| compound | symmetry | case | theory | remark | result |
|---|---|---|---|---|---|
| triclinic C$_{15}$H$_{16}$AlN$_{3}$O | P$\bar{1}$, triclinic | - | r2SCAN+rVV10 | - | m$_{e}$* 4.20 m_0 |
| monoclinic Cu$_{2}$Pd$_{2}$Ni | C2/m, monoclinic | - | r²SCAN | - | modulus of elasticity in shear 55.5 GPa; modulus of elasticity 150 GPa; Poisson ratio (ν) 0.36; ρ$_{calc}$ 10.3 g/cm³; bulk modulus −V(∂P/∂V) 174 GPa; universal anisotropic index 1.7 |
| tetragonal Sn$_{2}$La$_{2}$Sr | P4/mbm, tetragonal | - | r²SCAN | - | n(Sn 5p) per atom summed over filled states 3.2; occupied Sn 5p band center relative to the Fermi level -1.46 eV |
| monoclinic SrMnP$_{2}$O$_{8}$ | C2/m, monoclinic | - | r2SCAN+U shifted to the HSE06 gap | - | photon energy at which the direct absorption coefficient reaches 1 μm⁻¹ 3.48 eV; calculated onset–gap separation (E$_{onset}$ − E$_{gap}$) 0.17 eV; photon energy at which the direct absorption coefficient reaches 10 μm⁻¹ 3.74 eV; α$_{dir}$(589 nm) 0.00 per μm; theoretical maximum power conversion efficiency of a 0.5 μm thick solar cell from direct absorption 1.4 % |
| RbAsS₃ | P2₁, #4 | - | r2SCAN+rVV10 | - | average volume per atom 27.4 Å^3/atom |
| monoclinic HfIn$_{2}$Se$_{3}$ | P2$_{1}$/m, monoclinic | - | r2SCAN + SOC | - | valence-band spin splitting Δ$_{v}$ 0.00 meV; valence-band spin-splitting coefficient α 0.00 eV Å; conduction-electron spin splitting 0.00 meV; SOC-induced spin-splitting parameter α (conduction band) 0.00 eV Å |
| rhombohedral IrRhMg$_{2}$O$_{6}$ | R3, rhombohedral | - | r²SCAN | - | calculated E$_{g}$^SOC 0.00 eV |
| monoclinic Y$_{4}$CO$_{3}$ | P2/c, monoclinic | - | r²SCAN | metallic, and in good metals electrons carry most of the heat | K/μ 1.49; longitudinal sound velocity v$_{L}$ 6.89 km s⁻¹; shear sound velocity 4.10 km s⁻¹; average acoustic velocity 4.54 km s⁻¹; Debye temperature (Θ$_{D}$) 554 K; minimum lattice thermal conductivity 1.4 W m⁻¹ K⁻¹ |
| MnAgAuAl | F-43m | - | r²SCAN | - | magnitude of m$_{s}$(Mn) with SOC 4.10 Bohr magnetons; net spin moment μ$_{S}$ from a spin-orbit calculation 4.12 μB per formula unit |
| orthorhombic Pt$_{6}$Pd$_{5}$Sb | Immm, orthorhombic | - | r²SCAN | - | bare Drude plasma energy 4.10 eV; unscreened plasma energy (minimum over polarisation directions) 3.84 eV; −ε$_{1}$/ε$_{2}$ at 633 nm 0.70; solar absorptance of an opaque sample 28 %; T$_{vis}$ of a 10 nm film 21 %; spectral width of the hyperbolic regime 0.00 eV |
| tetragonal RhRu$_{2}$ScC | P4/mmm, tetragonal | - | r²SCAN | - | ω$_{p}$ 4.27 eV; RMS Fermi velocity 4.97 ×10⁵ m/s; ρλ 14.0 ×10⁻¹⁶ Ω m²; lowest free-carrier plasma energy 3.64 eV; Drude plasma energy (maximum over directions) 4.56 eV; resistivity–mean free path product along the best axis 12.6 ×10⁻¹⁶ Ω m² |
| trigonal IrAlInO$_{6}$ | P$\bar{3}$1c, trigonal | - | r²SCAN | - | magnitude of e²qQ/h at the Al site 1.32 MHz; highest nuclear quadrupole resonance frequency of aluminum 0.394 MHz; electric field gradient V$_{zz}$ at O 7.49 ×10²¹ V/m²; EFG asymmetry (O) 0.44; magnitude of e²qQ/h at the O site 4.64 MHz; highest nuclear quadrupole resonance frequency of oxygen 1.34 MHz |
| tetragonal Zn$_{3}$CuPd$_{2}$ | P4/mmm, tetragonal | - | r²SCAN | - | modulus of elasticity in shear 47.5 GPa; modulus of elasticity 129 GPa; Poisson ratio (ν) 0.36; ρ$_{calc}$ 9.73 g/cm³; bulk modulus −V(∂P/∂V) 151 GPa; universal anisotropic index 3.6 |
| hexagonal BiInSc$_{4}$N$_{2}$ | P$\bar{6}$m2, hexagonal | - | r²SCAN | - | Sc–N nearest-neighbor distance 2.23 angstrom; Sc–Bi nearest-neighbor distance 3.11 angstrom; Sc–In nearest-neighbor distance 3.14 angstrom |
| monoclinic C$_{3}$H$_{13}$CaO$_{11}$P | P2$_{1}$, monoclinic | - | r2SCAN+rVV10 | - | calculated a$_{V}$ (lowest direct gap) 1.01 eV; bulk modulus −V(∂P/∂V) 32.6 GPa |
| tetragonal Ni$_{4}$Co$_{15}$Fe | P4/mmm, tetragonal | 57Fe nuclear gamma resonance (NGR) spectrum | r²SCAN | - | isomer shift (IS) at the Fe site relative to α-Fe 0.01 mm/s; quadrupolar splitting for Fe -0.12 mm/s; electric field gradient V$_{zz}$ at Fe -0.71 ×10²¹ V/m²; EFG asymmetry (Fe) 0.00; μ$_{spin}$ in the Fe atomic sphere 2.91 Bohr magnetons |
| orthorhombic Al$_{3}$Ga$_{8}$Mg$_{3}$ | Immm, orthorhombic | - | r²SCAN | - | ρ × λ (worst axis) 12.4 ×10⁻¹⁶ Ω m² |
| Ba6As3P | P21/c | - | r2SCAN+rVV10 shifted to the HSE06 gap | - | zero-frequency electronic refractive index 2.75; high-frequency dielectric constant 7.55; real refractive index (589 nm) 3.58; double refraction at long wavelengths 0.077; birefringence Δn at 589 nm 0.304; photon energy at which the direct absorption coefficient reaches 1 μm⁻¹ 1.62 eV |
| tetragonal Ag$_{2}$Eu$_{3}$ | P4/mbm, tetragonal | - | r²SCAN | - | DOS(E$_{F}$) 0.84 per eV per atom |
| trigonal InScTeO$_{6}$ | P$\bar{3}$1c, trigonal | - | r²SCAN | - | modulus of elasticity in shear 76.9 GPa; modulus of elasticity 199 GPa; Poisson ratio (ν) 0.30; ρ$_{calc}$ 5.87 g/cm³; bulk modulus −V(∂P/∂V) 157 GPa; universal anisotropic index 0.17 |
| Nb2O2(SO4)3 | Pna21 | - | r²SCAN | - | compression modulus 41 GPa |
| tetragonal Al$_{4}$Ga$_{3}$Ba | P4/mmm, tetragonal | - | r²SCAN | - | compression modulus 61 GPa |
| monoclinic AuAsF$_{6}$ | C2/c, monoclinic | - | r²SCAN | - | average volume per atom 14.7 Å^3/atom |
| triclinic MnTl$_{3}$Sb$_{2}$S$_{6}$ | P$\bar{1}$, triclinic | - | r²SCAN | - | net spin moment 0.00 μB per atom |
| monoclinic Ga$_{8}$Ni$_{3}$Y$_{3}$ | C2/m, monoclinic | - | r²SCAN | - | ρ × λ (worst axis) 37.0 ×10⁻¹⁶ Ω m² |
| tetragonal AlRb$_{2}$HF$_{4}$ | P4/mmm, tetragonal | - | r²SCAN | - | hole mass parallel to the c-axis 2.4 m_0 |
| C8H12CuN18O6 | P-1 | - | r2SCAN+rVV10 shifted to the HSE06 gap | - | photon energy at which the direct absorption coefficient reaches 1 μm⁻¹ 5.72 eV; calculated onset–gap separation (E$_{onset}$ − E$_{gap}$) 1.64 eV; photon energy at which the direct absorption coefficient reaches 10 μm⁻¹ 6.56 eV; α$_{dir}$(589 nm) 0.00 per μm; theoretical maximum power conversion efficiency of a 0.5 μm thick solar cell from direct absorption 0.0 % |
| cubic AlRhCoZr | F$\bar{4}$3m, cubic | - | r²SCAN | metallic, and in good metals electrons carry most of the heat | K/μ 2.11; longitudinal sound velocity v$_{L}$ 6.03 km s⁻¹; shear sound velocity 3.25 km s⁻¹; average acoustic velocity 3.63 km s⁻¹; Debye temperature (Θ$_{D}$) 438 K; minimum lattice thermal conductivity 1.1 W m⁻¹ K⁻¹ |
| monoclinic Al$_{2}$Ba | C2/m, monoclinic | - | r²SCAN | - | n(Ba 5p) per atom summed over filled states 6.0; occupied Ba 5p band center relative to the Fermi level -13.95 eV; n(Al 3p) per atom summed over filled states 2.6; occupied Al 3p band center relative to the Fermi level -2.26 eV |
| monoclinic ThAlRbSe$_{4}$ | P2$_{1}$/m, monoclinic | - | r2SCAN+rVV10 | - | magnitude of e²qQ/h at the Al site 3.98 MHz; highest nuclear quadrupole resonance frequency of aluminum 1.12 MHz; electric field gradient V$_{zz}$ at Th 30.3 ×10²¹ V/m²; EFG asymmetry (Th) 0.85; magnitude of e²qQ/h at the Th site 2279 MHz; highest nuclear quadrupole resonance frequency of thorium 617 MHz |
| orthorhombic IrNi$_{3}$Co$_{2}$ | Cmmm, orthorhombic | - | r²SCAN | - | site-resolved magnetic moment (Co) 2.09 Bohr magnetons; site-resolved magnetic moment (Ir) 0.83 Bohr magnetons |
| orthorhombic ZnYKSe$_{3}$ | Cmcm, orthorhombic | - | HSE06 | - | calculated E$_{g}$^dir 3.08 eV; calculated E$_{g}$^SOC 2.93 eV |